Ti3Ta2Al2C3 in R3m by HISS → average DOS within approximately ±0.4 eV of the Fermi level 0.240 states/eV per atom
yttrium indium oxide Y4In2O in I4/mmm, neutral O monovacancy (V_O), 35-atom supercell, referenced to the pure elements by r²SCAN+D3(BJ) → E_form 6.58 eV